Calculated properties

compound & symmetry & case & theory & remark & result \\
\hline
CrSCl & P3m1 & - & rVV10 & - & largest spin moment on one atom 2.935 μB; magnetocrystalline anisotropy (positive for an easy axis) 0.020 meV/atom; magnetocrystalline anisotropy per volume (positive for an easy axis) 0.163 MJ/m³; orbital moment of the most magnetic element -0.018 μB \\
Ag2CO3 & P21/m & Ru substituting for Ag, 1 in 12 & hybrid DFT (HSE06) & doubtful: differences from other cells or methods may come from unequal k-meshes, smearings or other settings & largest spin moment on one atom 1.851 μB \\
Co3Al2B2 & Cmmm & (100) surface, 5.8 Å film & BEEF-vdW & - & largest spin moment on one atom 1.317 μB \\
Mg2CoWO6 & R3, no. 146 & - & MS-PBEl & - & largest spin moment on one atom 2.641 μB \\
chalcopyrite AgInTe$_{2}$ & - & point defect Re$_{Ag}$, 1 in every 10 substituted & WC & - & largest spin moment on one atom 0.000 μB \\
CoOsF$_{6}$ (cobalt osmium fluoride) & R$\bar{3}$, No. 148 & (11$\bar{2}$0) facet, film thickness 7.8 Å & HISS & - & largest spin moment on one atom 2.724 μB \\
CaCuPtO$_{4}$ (calcium copper platinum oxide) & Imma, No. 74 & - & SOGGA11 & - & largest spin moment on one atom 0.574 μB \\
(001) As1 Cr1 Se1 surface & P2$_{1}$3, No. 198 & film thickness 6.0 Å & hybrid DFT (HSE06) & - & largest spin moment on one atom 3.210 μB \\
Fe1 Ge1 O1 Se1 & Pca2$_{1}$, No. 29 & two-dimensional (2D) nanosheet, number of layers: 2 & hybrid DFT (HSE06) & not the ground state; doubtful: the cells may differ in a second way, such as a distortion that only some of them made, so their differences needn't come from the stated change & largest spin moment on one atom 3.552 μB \\
Ta$_{2}$VO$_{6}$ (tantalum vanadium oxide) & P$\bar{3}$1m, No. 162 & - & PBEsol+SOC & - & largest spin moment on one atom 2.454 μB; largest orbital moment on one atom, in size 0.078 μB \\
CeIr$_{2}$Sn$_{2}$ intermetallic & P4/nmm, No. 129 & (100) facet, film thickness 6.6 Å & DFT-PBEsol & - & largest spin moment on one atom 0.746 μB \\
Sr8Sn4PO15 & Cmm2 & - & DFT-PBEsol & doubtful: the moment doesn't fit the electron count, so bands are partly filled on this k-mesh & largest spin moment on one atom 0.323 μB \\
HgMnF$_{6}$ (mercury manganese fluoride) & R$\bar{3}$, No. 148 & - & r²SCAN+rVV10 & - & largest spin moment on one atom 2.569 μB \\
Rb$_{2}$TlTb$_{3}$S$_{6}$ (rubidium thallium terbium sulfide) & C2/m, No. 12 & - & DFT (r2SCAN) & - & largest spin moment on one atom 5.941 μB \\
I1 O1 Pu1 & P4/nmm, No. 129 & - & hybrid DFT (HSE06) & - & largest spin moment on one atom 4.336 μB \\
monoclinic WO3 & P21/c & Pb substituting for W (site 2 of 2), 1 in 8 & BEEF-vdW & - & largest spin moment on one atom 0.157 μB \\
Br3 Cl3 V2 & P$\bar{6}$2m, No. 189 & - & N12-SX & - & largest spin moment on one atom 1.828 μB \\
O8 Pb3 Sr1 Ti1 V1 & Amm2, No. 38 & - & r²SCAN-L & - & largest spin moment on one atom 0.914 μB \\
MgVO$_{3}$ (magnesium vanadium oxide) & Cmcm, No. 63 & point defect Ni$_{V}$, 16.7% Ni doping & DFT (r2SCAN) & doubtful & largest spin moment on one atom 1.856 μB \\
Sr$_{2}$Mn$_{2}$SnO$_{8}$ (strontium manganese tin oxide) & C2/m, No. 12 & (110) facet, film thickness 5.2 Å & DFT-PBEsol & doubtful: the result may have an error that comes from the set-up or the analysis & largest spin moment on one atom 2.263 μB \\
MnNi$_{2}$Al$_{4}$ intermetallic & R$\bar{3}$m, No. 166 & point defect Zn$_{Ni}$, 1 in every 8 substituted & HISS & - & largest spin moment on one atom 3.868 μB \\
SrLaFeSnO6 & Pc & - & r²SCAN+rVV10 & not the ground state & largest spin moment on one atom 4.056 μB \\
SrCaMnO$_{4}$ (strontium calcium manganese oxide) & I4mm, No. 107 & - & TM & - & largest spin moment on one atom 2.568 μB \\
La$_{3}$RhO$_{7}$ (lanthanum rhodium oxide) & Cmcm, No. 63 & - & hybrid DFT (HSE06) & - & largest spin moment on one atom 1.060 μB \\
La$_{2}$NiPtO$_{6}$ (lanthanum nickel platinum oxide) & P2$_{1}$/c, No. 14 & (010) facet, film thickness 8.5 Å & DFT (r2SCAN) & - & largest spin moment on one atom 1.620 μB \\
Ga12Al2CN13 & C2 & - & r²SCAN+D3(BJ)-ATM & doubtful: the moment doesn't fit the electron count, so bands are partly filled on this k-mesh & largest spin moment on one atom 0.311 μB \\
Mn$_{4}$SnO$_{8}$ (manganese tin oxide) & C2/m, No. 12 & - & LAK & not the ground state & largest spin moment on one atom 3.777 μB \\
CsCl-type ScCo & - & - & hybrid DFT (HSE06) & - & largest spin moment on one atom 1.259 μB \\
Pt3Ni5 & Cmmm & neutral O interstitial, 32-atom cell & HSE12 & - & largest spin moment on one atom 1.428 μB \\
KMnSbI6 & P312 & - & DFT (r2SCAN) & - & largest spin moment on one atom 4.440 μB \\
cubic BaNbO$_{3}$ & - & point defect Mn$_{Nb}$, 12.5% Mn doping & hybrid DFT (HSE06) & - & largest spin moment on one atom 4.409 μB \\
Na$_{2}$CrF$_{4}$ (sodium chromium fluoride) & P2$_{1}$/c, No. 14 & - & HSEsol & - & largest spin moment on one atom 3.720 μB \\